With GGA-PBEsol, we obtain for polar orthorhombic (Pca21) HfO2 with Y on 6.25% of the cation sites and Ta on 6.25% of the cation sites (stress-free, one quasi-random Hf28Y2Ta2O64 cell, uniform polarization reversal through the tetragonal structure) (remark: not checked against measurements) an energy barrier to polarisation reversal, ΔEb of 65.1 meV per formula unit, an energy difference between the reversed and initial states at fixed dopant positions of -3.3 meV per formula unit and a half the switched polarization along c of 53.8 μC cm⁻².
Calculations on polar orthorhombic (Pca21) HfO2 with Ca on 3.12% of the cation sites and compensating vacancies on 1.56% of the O sites ((111) film at -2% biaxial strain, one quasi-random Hf31CaO63 cell, lowest unconstrained path found for polarization reversal in 32 formula units) with r2SCAN meta-GGA (remark: not checked against measurements) yield an energy barrier to polarisation reversal, ΔEb of 28.9 meV per formula unit.
With GGA-PBEsol, we obtain for polar orthorhombic (Pca21) HfO2 with Dy on 6.25% of the cation sites and compensating vacancies on 1.56% of the O sites (stress-free, one quasi-random Hf30Dy2O63 cell, uniform polarization reversal through the tetragonal structure) (remark: not checked against measurements; the tetragonal structure is distorted) an energy barrier to polarisation reversal, ΔEb of 63.0 meV per formula unit, an energy difference between the reversed and initial states at fixed dopant positions of 17.1 meV per formula unit and a half the switched polarization along c of 49.6 μC cm⁻².
With r²SCAN+rVV10, we obtain for La-doped, O-deficient Pca2_1 ZrO2 with La on 6.25% of cation sites and O vacancies on 1.56% (charge-compensating) plus 1.56% (uncompensated) of the O sites (stress-free, one quasi-random Zr30La2O62 cell, uniform polarization reversal through the tetragonal structure) (remark: not checked against measurements; an electronic state is unsure) an energy barrier to polarisation reversal, ΔEb of 50.1 meV per formula unit, an energy difference between the reversed and initial states at fixed dopant positions of 47.0 meV per formula unit and a half the switched polarization along c of 41.1 μC cm⁻².